[transition-state theory on rev-vdW-DF2//r2SCAN+rVV10 (no better than guessing on published processes)] bare TiN(100) vs. amorphous SiO₂ (4.1 OH nm⁻²), initial uptake of MoCl5 after the inhibitor butanal (100 Pa; a layer with a one-molecule gap in each cell wherever it stays), at 10 Pa precursor (remark: this method missed its lab check on sticking probabilities; first steps on ideal surfaces, not a film's selectivity; one patch of a glass that a learned potential made; the slab has a lower form; this approach missed its lab check on selectivity; uptake on SiO2 may be too low; uptake on TiN(100) may be too high): log10 of the uptake rate ratio, TiN(100) versus SiO₂, 250 °C = 2.0, log10 of the uptake rate ratio, TiN(100) versus SiO₂, 400 °C = 2.4